{"formula": "Ba2CaBiO6", "sg": "R-3", "case": "(11-20) surface, 6.1 Å film", "xc": "r2SCAN+D3(BJ)", "surface energy σ [J m-2]": 1.08}
{"formula": "(001) orthorhombic Cu1 Si4 Zr2 surface", "sg": "Cmcm", "case": "slab thickness = 3.7 Å", "xc": "EV93", "calculated Eg [eV]": 0.00}